Crystal  Space group  Case  Functional  Remark  Result
Pd2 S3 Se1  P2_1  -  rVV10  -  near-Fermi-level density of states (DOS, window half-width ≈ 0.4 eV) 0.214 states/eV per atom
V2RhC  P63/mmc  (11-20) surface, 4.2 Å film  HSE06  doubtful: it includes the strain energy of another functional's geometry  specific surface energy 2.86 J/m2
Ca2 Ge1 O6 Si1  Fm-3m  -  r²SCAN+D3(BJ)  doubtful: it includes the strain energy of another functional's geometry  mixing enthalpy with respect to Pm-3m CaSiO3 and Pm-3m CaGeO3 1.379 meV/atom
La2Y2Ge2O  I4/mmm  (100) surface, 4.5 Å film  HISS  -  calculated electronic band gap 0.00 eV
Rh5Zn4Si  P4/mmm  (110) surface, 4.2 Å film  PBEsol  -  electron work function 4.88 eV
Pd6 Sb2 Si1  P-62m  -  MACE-MPA-0 (machine-learned potential)  -  formation energy -0.54 eV per atom
B1 K3 P2  C2/c  (110) slab, 18.5 Å thick film  r²SCAN+D3(BJ)  -  calculated smallest valence-to-conduction band gap at the same k-point 1.987 eV
Mg1 O6 Zn5  C2/m  (100) slab, 6.4 Å thick film  HISS  -  calculated smallest valence-to-conduction band gap at the same k-point 3.401 eV
As2 Ni5  Ibam  (010) slab, 11.2 Å thick film  r2SCAN  -  electron work function 4.61 eV
ZnGa2SnN4  Pmm2  neutral Ga vacancy, 32-atom cell  r2SCAN  -  mean radial displacement of the defect's first coordination shell (positive outward) 0.265 Å; maximum atomic displacement in the host lattice 0.347 Å
Se1 Sn2 Te2  -  substitutional S on the Se site (S_Se) in a sheet, sublattice concentration 1/7  PBEsol  -  electron work function 4.84 eV
Al2 Cu2 S1 Te3  C2  -  B3LYP  -  calculated widest DOS gap near the Fermi level E_F 2.490 eV; calculated energy gap between occupied and unoccupied states 2.490 eV
Ge1 Pd1 S1  Pca2_1  substitutional As on the Ge site (As_Ge), sublattice concentration 1/8  SevenNet-0 (machine-learned potential)  -  substitution energy 0.13 eV
Cl6 Li1 Ti1 Tl2  P-3m1  -  HSE06  -  calculated electronic band gap 2.57 eV
Pd2AgSn4  R-3m  Sb substituting for Sn (10-fold site), 1 in 16  optPBE-vdW  doubtful: it includes the strain energy of another functional's geometry  substitution energy 0.15 eV
Zr2IrNi3Si4  P-4m2  neutral H interstitial, 40-atom cell, from the pure elements  SOGGA  doubtful: it includes the strain energy of another functional's geometry  formation energy E_f 0.46 eV
Ta4VCrC4  R-3m  neutral C vacancy (next to 3 Ta and 3 V), 40-atom cell, from the pure elements  r²SCAN+rVV10  -  formation energy E_f 1.71 eV
Ca2 Sr1 Te3  Immm  (001) slab, 13.6 Å thick film  HSE12+SOC  -  calculated electronic band gap 2.30 eV
D019 WIr3  -  substitutional Y on the W site (Y_W), 25% Y-doped  vdW-DF-cx  -  near-Fermi-level density of states (DOS, window half-width ≈ 0.4 eV) 0.470 states/eV per atom
Cu1 Ni1 Te1  F-43m  (110) slab, 8.2 Å thick film  HSE06  -  near-Fermi-level density of states (DOS, window half-width ≈ 0.2 eV) 0.300 states/eV per atom
Ge2 O6 Zr1  -  (10-11) surface slab, ~12 Å thick, indexed on the ordered crystal's axes, outermost O replaced by S  HSE06  -  E_vac − E_VBM 7.22 eV
BaAuO2  R-3m  (10-10) surface, 10.9 Å film  SG4  doubtful: it includes the strain energy of another functional's geometry  specific surface energy 0.52 J/m2
Al4 Mo2 Sc1  I4/mmm  -  r2SCAN  -  compression modulus 145 GPa
Y2Ni2Se  R-3m  (11-20) surface, 7.8 Å film  HSE06  -  magnetic moment 0.17 μB/atom